First-principles data

| compound | symmetry | system | theory | result |
|---|---|---|---|---|
| Sb4SeTe5 | P-1 | neutral Te vacancy (site 1 of 3), 30-atom cell | PBE0 | calculated largest spacing between adjacent energy levels near the Fermi level 1.139 eV; calculated occupied-unoccupied gap 1.139 eV |
| ordered Mg0.5Cd0.5Se0.5S0.5 | Cm | - | PET-OMAD-S (machine-learned potential) | transverse sound velocity v_t of the polycrystalline aggregate 1.929 km/s; elastic-constant Debye temperature T_D 220.3 K |